Calculated properties

- baddeleyite (ZrO₂), V_Zr⁰, 24 atoms per supercell: DFT (PBEsol) (remark: doubtful) net spin moment of the cell 4 μB, largest spin moment on one atom 0.712 μB
- ordered WS₁.₅Te₀.₅ (space group R3m), Ga_W (next to 3 S and 3 Te), 1 in every 8 substituted: DFT (PBEsol) (remark: doubtful) net spin moment of the cell 0.057 μB, largest spin moment on one atom 0.025 μB
- ordered Hf₀.₅Zr₀.₅Ge₀.₅Sn₀.₅O₄ (space group I4̄), Al_Sn, 1 in every 4 substituted: DFT (PBEsol) net spin moment of the cell 1 μB, largest spin moment on one atom 0.096 μB
- cadmium mercury telluride (Cd₂HgTe₃) (space group P3m1), Tl_Hg, 1 in every 4 substituted: MS2 (remark: doubtful: the moment doesn't fit the electron count, so bands are partly filled on this k-mesh) net spin moment of the cell 0.556 μB, largest spin moment on one atom 0.099 μB
- VSSe (space group P6₃mc), As_S, 1 in every 8 substituted: DFT-LDA (remark: doubtful) net spin moment of the cell 0.000 μB
- ordered KMg₀.₅Zn₀.₅F₃ (space group Fm3̄m), Mg_K⁰, 30 atoms per supercell: revPBE+D3 (remark: doubtful) net spin moment of the cell 0.000 μB, largest spin moment on one atom 0.000 μB
- chromium iron oxide (CrFeO₃) (space group R3̄), Pt_Cr, 1 in every 8 substituted: r2SCAN meta-GGA net spin moment of the cell 18 μB, largest spin moment on one atom 3.957 μB
- cadmium manganese telluride (Cd₃MnTe₄) (space group Pmm2), Sb_Te (next to 3 Cd and 1 Mn), 1 in every 16 substituted: r2SCAN meta-GGA net spin moment of the cell 1 μB, largest spin moment on one atom 4.390 μB